Calculated properties

| formula | space group | case | functional | remark | result |
|---|---|---|---|---|---|
| hexagonal PrN | P6_3mc | - | DFT-PBE | 4f moments left out | magnetic moment per atom 0.00 Bohr magnetons per atom |
| orthorhombic Mg(IO3)(IO4) | Pmn2_1 | - | DFT-r2SCAN | - | E_form -0.72 eV atom⁻¹ |
| monoclinic Ni2VSe4 | Cm | double counting: fixed, kelvin: 600 | PBEsol+DMFT at 600 K with a fixed double counting, paramagnetic | - | charge gap of the paramagnetic DMFT solution 0.0 eV; DMFT quasiparticle mass enhancement m*/mb 1.9; coefficient of the T-linear electronic heat capacity per formula unit in DMFT 30.5 mJ/(mol K²); largest long-lived local moment along one axis in paramagnetic DMFT 1.1 Bohr magnetons; largest DMFT instantaneous on-site magnetic moment (z component) 2.11 Bohr magnetons |
| Cs4Pb2Sn7 | Imm2 | - | DFT-HSE06 | - | calculated direct gap Eg^dir 1.77 eV |